Computed values

Within LAK on r2SCAN+rVV10 geometries, 2H-MoTe2 (P63/mmc) with V on 2% of the Mo sites (2.6×10²⁰ cm⁻³) (bulk layered crystal, periodic array of neutral dopants, at the undoped r2SCAN+rVV10 lattice, no spin-orbit coupling) (remark: not checked against measurements) is found to have a Bloch character of the unfolded band at the Fermi energy of 63 %, a contribution of vanadium orbitals to the band on the Fermi surface (FS) of 8.7 % and a contribution of the replaced host atom to the band at the Fermi surface before doping of 1.4 %.
Cd-doped InAlP2 (P-4m2, 3.12% of In sites substituted, 3.4×10²⁰ cm⁻³) (long-range-ordered alloy, regularly spaced neutral dopants, constrained to the pristine r2SCAN cell, no SO coupling) was studied in TASK on r2SCAN geometries (remark: not checked against measurements), where its Bloch character of the unfolded band at the Fermi energy equals 68 %, its contribution of cadmium orbitals to the band on the Fermi surface (FS) equals 5.2 % and its contribution of the replaced host atom to the band at the Fermi surface before doping equals 0.5 %.